Calculated properties

Calculations on V5Ru6Si (vanadium ruthenium silicide) (space group P2/m) with r2SCAN yield a formation energy of -0.4 eV/atom.
Calculations on ScTi4Rh5 intermetallic (space group P4/mmm) with r2SCAN yield a formation energy of -0.8 eV/atom.
With r2SCAN, we obtain for PdPtSi2 (palladium platinum silicide) (space group P2_1/m) a formation energy of -0.6 eV/atom.
With r2SCAN, we obtain for Zn2Ga8Sn intermetallic (space group Cmmm) a formation energy of 0.1 eV/atom.
With r2SCAN, we obtain for Ti2MoTc3 intermetallic (space group P4/mmm) a formation energy of -0.4 eV/atom.
Calculations on Pd2Hg5 intermetallic (space group P4/mbm) with r2SCAN yield a formation energy of -0.1 eV/atom.
With r2SCAN+U, we obtain for BaBiCr2O8 (barium bismuth chromium oxide) (space group C2/m) a formation energy of -2.0 eV/atom.
Calculations on ScMnGe2 (space group Immm) with r2SCAN yield a formation energy of -0.5 eV/atom.